Computed values

We ran a collision-limit estimate on ωB97M-V//PBE0-D3(BJ) on the gas-phase reaction Zn(NEt2)2 → Zn(NEt2) + NEt2 (remark: not checked against measurements) and found that its upper-limit estimate of log10(k∞ / s⁻¹) at T = 200 °C is -13.2, its upper-limit estimate of log10(k∞ / s⁻¹) at T = 300 °C is -7.3 and its upper-limit estimate of log10(k∞ / s⁻¹) at T = 400 °C is -3.1.
When the reaction H2* + Cl* → HCl* + H* on Al/Ni-terminated NiAl(110) precovered with 8.5 Cl per nm² (0.94 nm² of surface per periodic cell) is calculated with harmonic transition-state theory on RPBE//rev-vdW-DF2 (remark: the barrier may be too high, as the path starts above the reactants' lowest state; the layer rearranges into a higher form than its reference, and a lower one may exist), the log10 k_fwd (s⁻¹ per site, unit coverages) at 200 °C is -4.8, the log10 k_fwd (s⁻¹ per site, unit coverages) at 300 °C is -2.4, the log10 k_fwd (s⁻¹ per site, unit coverages) at 400 °C is -0.6 and the log10 of the site-normalized backward rate constant in s⁻¹ at unit coverages, 300 °C is -1.5.
When a B dopant on an In site (BIn) in c-In2O3 (boron shifted to an interstitial-like position next to the vacated C2 indium site, uncharged defect) is calculated with HSE06 hybrid DFT, the smallest eigenvalue of the on-site force-constant matrix of B is 17.7 eV/Å², the on-site IFC of B (intermediate axis) is 38.2 eV/Å² and the on-site force constant of B along the stiffest direction is 42.4 eV/Å².
We ran PBE0-D3(BJ) on gaseous [NiBr2]2 (remark: a ground state's spin is unsure) and found that its shortest Ni-Br bond length (center to ligand) is 2.218 Å, its d_max(Ni-Br), center to ligand is 2.380 Å, its IAO partial charge of the central Ni atom is 1.05 e, its Bader charge of the central Ni atom is 0.96 e and its r(M···M) between the two central atoms is 3.194 Å.
When gaseous Mo(NMe2)2 (name: bis(dimethylamido)molybdenum) is calculated with PBE0-D3(BJ)//ωB97X-D3(BJ), the triplet–quintet electronic energy gap, E(triplet) − E(quintet) is 0.61 eV.
We ran transition-state theory on optB88-vdW//r²SCAN+rVV10 on the reaction [C4H9S]* + Hf(OtBu)4 → OtBu* + [C4H9S]Hf(OtBu)3 (Hf(OtBu)4 = tetrakis(tert-butoxo)hafnium) at a full inhibitor layer of butanethiol (bound by BuSH + OH* → C4H9S* + H2O; 3.3 per nm²) on a-HfO2 with an OH site density of 6.7 sites/nm² (1.19 nm² periodic slab, gas held at 10 Pa) (remark: not checked against measurements; crowded by its periodic images; from a constrained structure, not a true saddle; one patch of a glass that a learned potential made; the separated products may be too high; with estimated vibrations) and found that its log10(r_net / s⁻¹) per site at 150 °C, competing reactions neglected is -14.1, its log10(r_net / s⁻¹) per site at 250 °C, competing reactions neglected is -12.5 and its log10(r_net / s⁻¹) per site at 350 °C, competing reactions neglected is -11.7.
When trichloro(propyl)silane adsorbed on a-Si3N4 with 4.3 NH2/nm² and 4.3 NH/nm² (cell footprint 1.16 nm²) is calculated with transition-state theory on optB88-vdW//r²SCAN+rVV10 (remark: not checked against measurements; one patch of a glass that a learned potential made; the slab has a lower form), the activation energy for molecular desorption from the Arrhenius equation at 250 °C is 0.71 eV, the log10 of the molecular desorption rate constant in s⁻¹ at 150 °C is 8.9, the log10 of the molecular desorption rate constant in s⁻¹ at 250 °C is 10.6, the log10 of the molecular desorption rate constant in s⁻¹ at 350 °C is 11.7 and the log10 of the molecular desorption rate constant in s⁻¹ at 450 °C is 12.4.
We ran LC-ωPBE-D3(BJ)/SMD//B3LYP-D4 on Si–C bond cleavage by aqueous OH⁻ in the low-k organosilicate cluster model Si(OH)2F-CH3 (1 M etchant, 3 more waters treated explicitly, associative channel) (remark: this method missed its lab check; the change with temperature is unreliable) and found that its log10 of the per-bond transition state theory rate in s⁻¹ at 80 °C in 1 M etchant is -9.0.
We ran r²SCAN ΔSCF on r²SCAN+rVV10 geometries on an O atom (bonded to C, and to Ru of the surface; one of 2 alike) of intact adsorbed Co(CO)3(NO) on clean RuAl(110) (surface concentration Γ = 1.00 nm⁻²) (remark: not checked against measurements; at best metastable, as a reacted form is lower) and found that its O 1s core-level shift (CLS) from O bound to C in gas-phase Co(CO)3(NO) after conversion to the vacuum scale by adding the adsorbate-free surface's work function is -4.49 eV, its O 1s binding-energy shift excluding final-state relaxation, relative to O bound to C in gaseous Co(CO)3(NO) and aligned to the vacuum level by adding the adsorbate-free work function is -1.04 eV and its O 1s core-level shift minus its initial-state part, both relative to O bonded to C in gas-phase Co(CO)3(NO) and with the adsorbate-free surface work function added is -3.45 eV.
When the reaction LaCl* + 2 F* → La vacancy + LaF2Cl(g) at a top La atom (originally bonded to 9 F) on (0001) surface of LaF3 (simulation cell with a 1.33 nm² cross-section parallel to the surface) is calculated with ωB97M-V//r²SCAN+rVV10 (remark: not checked against measurements), the energy required for desorption of the etch product is 6.71 eV.
We ran r²SCAN-D4//ωB97X-D3(BJ) on the gas-phase dissociative ionization e⁻ + SiH2(OH) → SiH2⁺ + OH + 2 e⁻ (remark: not checked against measurements) and found that its thermochemical threshold Eth(0 K) is 13.34 eV.
We ran r2SCAN meta-GGA on C on O's site next to a vacancy of O in beta-Ga2O3 in C2/m (charge +2, on the O site with 4 Ga at 1.87 to 2.08 Å and the O site with 3 Ga at 1.84 to 1.94 Å) (remark: such values missed their lab check) and found that its initial-state O 1s core-level shift ΔEB with respect to the perfect crystal for the atom at 3.5 Å from the defect centre is 1.00 eV, its initial-state O 1s core-level shift ΔEB with respect to the perfect crystal for the atom at 4.0 Å from the defect centre is 0.79 eV and its initial-state O 1s core-level shift ΔEB with respect to the perfect crystal for the atom at 4.1 Å from the defect centre is 1.71 eV.
We ran HSE06-D3(BJ)//r²SCAN+rVV10 on the reaction O-H* + Hf(NMe2)4 → O-Hf(NMe2)3* + HNMe2 (Hf(NMe2)4 = tetrakis(dimethylamido)hafnium) at a full inhibitor layer of benzotriazole (bound by benzotriazole + OH* → C6H4N3* + H2O; 2.1 per nm²), less one molecule per cell, on amorphous SiO2 with 4.1 OH per nm² (1.45 nm² cell) (remark: not checked against measurements; one patch of a glass that a learned potential made; the reference layer relaxed to a lower form; the slab has a lower form) and found that its TS energy relative to separated reactants is -0.56 eV, its ΔE‡ (from the adsorbed state) is 0.29 eV, its E(adsorbed products) − E(separated reactants) is -2.34 eV and its ΔE_rxn (separated reactants → separated products) is -1.60 eV.
We ran harmonic transition-state theory on rev-vdW-DF2 on Ti(NH2)I(a) → Ti(NH)I(a) + H(a) on TiN(100)-N/Ti (remark: this method missed its lab check on barriers; the barrier may be too low, as DFT didn't follow the whole path) and found that its lg(k_fwd/s⁻¹) at 200 °C is 5.9, its lg(k_fwd/s⁻¹) at 300 °C is 7.1, its lg(k_fwd/s⁻¹) at 400 °C is 8.0 and its log10 of the site-normalized backward rate constant in s⁻¹ at unit coverages, 300 °C is 11.2.
When the aqueous cleavage of the B-N bond of B(NH2)(OH)-NHB(NH2)2 (a cluster model of boron nitride) by F⁻ (1 M etchant, 3 more waters treated explicitly, associative channel) is calculated with PBE0-D3(BJ)/SMD//B3LYP-D4 (remark: this method missed its lab check), the ΔG‡ at 25 °C (maximum rise in G from the reactants or any prior minimum) is 93.8 kJ/mol and the log10 of the per-bond transition state theory rate in s⁻¹ at 25 °C in 1 M etchant is -3.6.
We ran transition-state theory on ωB97M-V//r²SCAN+rVV10 on the reaction O-H* + MoO2Cl2 → O-MoO2Cl* + HCl at a full inhibitor layer of chlorotrimethylsilane (bound by SiMe3Cl + H* → SiC3H9* + HCl; 2.7 per nm²) on amorphous Al2O3 with 7.2 OH per nm² (1.11 nm² cell, gas at 10 Pa) (remark: not checked against measurements; one patch of a glass that a learned potential made; the slab has a lower form; with estimated vibrations) and found that its log10(r_net / s⁻¹) per site at 250 °C, competing reactions neglected is -2.8, its log10(r_net / s⁻¹) per site at 400 °C, competing reactions neglected is -2.5 and its log10(r_net / s⁻¹) per site at 550 °C, competing reactions neglected is -2.2.